Q: What does DFT (LDA) give for H5PCl2 in Imm2?
A: The calculated band gap is 5.14 eV.

Task: estimate the DFT-r2SCAN result for BeSiSb2 in Fdd2.
Answer: calculated band gap 0.63 eV

Task: estimate the HSE12 result for NbVO₅ in P4/nmm.
Answer: calculated band gap 3.48 eV

Q: What does DFT-HSE06 give for ZrNbMo₂Cr₄C₄ in I4mm (5 GPa)?
A: The calculated band gap is 0.00 eV.

Task: estimate the revPBE0 result for CdZn₂O₃ in P3m1 ((101̄0) biaxial strain, ε = +2.25%).
Answer: calculated band gap 1.80 eV

Q: What does RS-DDH give for C₆H₂₂Br₄N₂Sn in P1̄?
A: The calculated band gap is 6.58 eV.

Task: estimate the DFT-HSE06 result for HgPbTe2 in P-4m2.
Answer: calculated band gap 0.46 eV

Q: What does QSGW give for CsPbGeO3F in P-6m2?
A: The calculated band gap is 6.16 eV.